First-principles data

am-InGaZnO4, In atom (neighbours O at 2.00, 2.05, 2.09 and 2.21 Å; nearest metal Zn at 2.96 Å; 2.36 Å from the defect) at an O vacancy (charge +2; the missing O was bonded to 3 In and 1 Zn; nearest metals In at 2.2 Å, Zn at 2.3 Å, In at 2.4 Å, In at 2.6 Å and Ga at 3.1 Å)
functional: r2SCAN
remark: such values missed their lab check, which had only other elements; a learned potential made the glass
quadrupole coupling C_Q of ¹¹⁵In: -395 MHz
field-gradient asymmetry η: 0.64

Si(100)-(2×1) with two H per dimer, one on each dimer atom, reaction Si-H* + HfI4 → Si-I* + HfHI3, cell footprint 1.18 nm², gas pressure set to 10 Pa
functional: transition-state theory on ωB97M-V//r2SCAN+rVV10
remark: r2SCAN+rVV10 missed its lab check on sticking probabilities
Arrhenius activation energy of the reaction from the adsorbed state (250 °C): 1.02 eV
log10 of the rate constant of the reaction from the adsorbed state in s⁻¹ (250 °C): 2.3
log10 of the reverse rate constant in s⁻¹ (250 °C): 7.2
log10 of the reaction probability per collision (250 °C): -10.3

gas-phase dissociation AlMe2(vinyl) → AlMe2 + C2H3
functional: CCSD(T)//ωB97X-D3(BJ)
remark: not checked against measurements
bond dissociation energy at 0 K: 3.95 eV

Ni-terminated δ-Ni2Si(100) with Ge substituted for one Si atom 0.6 Å below the surface, c > a > b cell setting
functional: BEEF-vdW on rescaled rev-vdW-DF2 geometries
remark: the same calculation in rev-vdW-DF2 missed its lab check on pure metals; the clean slab may be magnetic
substitution energy (Ge taken from solid Ge, Si returned to solid Si): 0.21 eV

reaction Rh(C2H4)2Cp(g) + AlCl3(g) + 2 H2(g) → RhAl(s) + CpH(g) + 2 C2H4(g) + 3 HCl(g)
functional: RPBE//rev-vdW-DF2
remark: this method missed its lab check, putting depositions too far uphill
electronic reaction energy: 0.76 eV
reaction free energy with each gas at 1 bar (200 °C): -0.76 eV
reaction free energy with each gas at 1 bar (300 °C): -1.07 eV
reaction free energy with each gas at 1 bar (400 °C): -1.37 eV

CHCHCCO adsorbed on Ru(10-15)
functional: optB88-vdW//rev-vdW-DF2
remark: the same calculation in rev-vdW-DF2 missed its lab check
formation energy (against CH4(g), H2O(g) and H2(g)): 3.82 eV

[Au(H2O)2]⁺(aq) + C6H5N3(aq) ⇌ [Au(C6H5N3)(H2O)]⁺(aq) + H2O, ligand, in any protonation state: benzotriazole
functional: PBE0-D3(BJ)/SMD//B3LYP-D4 with 12 explicit outer waters
remark: the same calculation in ωB97M-V/SMD missed its lab check; the method's mean absolute error on like measurements is 2.2 log units
log10 of the binding constant at 25 °C: 9.9

TaC in #225, Au interstitial migration
functional: r2SCAN
Bader charge of Au (at the transition state): -0.31 e
magnetic moment of Au (at the transition state): 0.0 μB
relaxation volume (at the transition state): 29.4 Å³
shortest Au-C distance (at the transition state): 1.97 Å
shortest Au-Ta distance (at the transition state): 2.32 Å

a-SiC:H with 42 at.% H (modeled as Si40C44H60), reaction Si-H + H2O → Si-OH + H2 of one molecule with one Si-H bond, minimum encountered when sampling such bonds
functional: r2SCAN+rVV10
remark: this method missed its lab check on reaction energies; the glass is a bond-switching model
reaction energy (from the free gas and the empty glass, with the by-product removed to the gas, negative if favourable): -1.06 eV

the Σ73 (981)[-111] symmetric tilt grain boundary in bcc Mo
functional: LAK + Landauer transport
remark: the same calculation in r2SCAN missed its lab check
specific resistance: 0.530 fΩ m²
mean electron reflection probability: 37.2 %
Landauer conductance per area: 0.7028 ×10¹⁵ S/m²

isolated system of one neutral zinc atom and one neutral palladium atom, lowest state found, impact parameter b = 0, vs. Ecm
functional: scalar-relativistic ωB97M-V
remark: not checked against measurements
distance of closest approach (at 1000 eV): 0.615 Å
distance of closest approach (at 3000 eV): 0.4452 Å

gas-phase reaction MgCp(NiPr2) → MgCp + NiPr2
functional: a collision-limit estimate on PBE0-D3(BJ)
remark: not checked against measurements
log10 of an upper bound on the high-pressure rate constant in s⁻¹ (200 °C): -12.4
log10 of an upper bound on the high-pressure rate constant in s⁻¹ (300 °C): -6.9
log10 of an upper bound on the high-pressure rate constant in s⁻¹ (400 °C): -3.1

CH3C(CH2)(CH3)N_ads → CH3C(CH2)CH3_ads + N_ads on silicon-terminated tetragonal MoSi2(112)
functional: r2SCAN+rVV10//rev-vdW-DF2
remark: the same calculation in rev-vdW-DF2 missed its lab check; the surface itself rearranges
activation barrier from the adsorbed reactant: 0.87 eV

free-standing (101) slab of polar orthorhombic (Pca21) HfO2 with 6 cation layers, bulk polarization along c, pristine surfaces
functional: r2SCAN+rVV10
remark: not checked against measurements; it may have no barrier to the lower form; only metastable
polar displacement in the film's middle as a share of the bulk's (along the bulk's direction): 68 %
polar displacement of the cations relative to the anions in the film's middle (in-plane magnitude): 0.219 Å
polar displacement of the cations relative to the anions in the film's middle (toward the positive face): 0.066 Å

the reaction cyclo[CH2CH2CH2CH2CH]* → cyclo[CH2CH2CH2CHCH]* + H* on Si-terminated IrSi(011) (axes b < a < c)
functional: RPBE//rev-vdW-DF2
remark: not checked against measurements
reaction energy (each species adsorbed separately): 0.42 eV

amorphous In-Ga-Zn-O (In:Ga:Zn = 3:1:2), O atom (bonded to 1 In, 1 Ga and 1 Zn at 1.94 to 2.16 Å), no defects, quench #2
functional: r2SCAN with semicore states
remark: such values missed their lab check; a learned potential made the glass
quadrupole coupling C_Q of ¹⁷O: -4.05 MHz